Computed values

OH-terminated α-cristobalite SiO₂(101) with 4.9 single Si-OH groups per nm², band of the Hf-O stretch of O bonded to C and Hf (mixed with the O-C stretch of CH3 bonded to O; 2 modes per cell) at the reacting site before the step O-Hf(OMe)3* + H2S → O-Hf(OMe)2(SH)* + MeOH (earlier: Hf(OMe)4 monomer binds at O-H and loses OMe as MeOH), cell area 1.6 nm² by r2SCAN+rVV10 (remark: less sure, as it couples to atoms that were held) => contribution of the assigned motion to the band 78 %